{"formula": "AcOI", "sg": "Pnma", "xc": "GGA-PBE", "magnetic moment [Bohr magnetons per atom]": 0.0}